Computed values

Y₄In₂O₉ (Cm) by TM (remark: doubtful: it includes the strain energy of another functional's geometry) -> Y₂O₃–In₂O₃ mixing energy (C2/m endmembers as reference) 33.18 meV per atom